| Crystal | Space group | System | Functional | Remark | Total magnetic moment per cell [Bohr magnetons] | Highest spin moment of any atom [Bohr magnetons] |
|---|---|---|---|---|---|---|
| tetragonal ordered Ga1.5Al1.5N2P | P-4m2 | C-on-P substitution, on 1 of 8 sublattice sites | r2SCAN+D3(BJ)-ATM | doubtful | 0.329 | 0.066 |
| Cd4Zn3SeTe6 | R3m | Bi substituting for Te (site 3 of 6), 1 in 18 | r2SCAN+rVV10 | doubtful: the moment doesn't fit the electron count, so bands are partly filled on this k-mesh | 0.556 | 0.117 |